Simulation summary

| formula | symmetry | system | functional | remark | result | experiment |
|---|---|---|---|---|---|---|
| zinc-blende ZnO | - | - | GW (G₀W₀@LDA) | - | calculated direct band gap 2.230 eV | band gap 3.27 eV (zinc blende) |
| MgCd2ZnSe4 | Imm2 | - | DFT-PBEsol | - | ΔEf -0.73 eV atom⁻¹ | - |
| CoTi | Pm-3m | - | revTPSS | - | density of states N(E) averaged over approximately EF ± 0.2 eV 0.733 states/eV per atom; ⟨vF⟩ 3.958 10⁵ m/s; spin polarisation near the Fermi level 65.29 %; maximum atom-resolved spin moment 1.013 Bohr magnetons | - |
| Ti2Pt2SiGe | P-4m2 | biaxial ε∥ = -0.8%, (001) plane | PET-OMat-S (machine-learned potential) | - | volume 17.4 Å^3/atom | - |
| trigonal LN | - | initial structure: R3c | DFT-PBEsol | - | total energy with respect to the R-3 structure -25.74 meV per atom | - |
| Hg2Zn6S7Se | P3m1 | biaxial ε∥ = +1%, (11-20) plane | SevenNet-0 (machine-learned potential) | - | volume 22.5 Å^3/atom | - |
| Ni | Fm-3m | - | DFT-PBEsol | - | ρ 9.392 g/cm3; mean nearest-neighbour distance 2.448 angstrom; a 3.462 angstrom; mean distance between the nickel site and the 12 closest atoms 2.448 angstrom | density 8.91 g/cm³ (300 K, bulk), a = 3.524 Å (powder, standard reference value, from (222) reflection, X-ray diffraction) |
| CsAuF2 | R-3m | - | DFT (LDA) | doubtful: the gap is so narrow that the bands may be inverted | hole effective mass mh* harmonically averaged over directions 2.162 mₑ | - |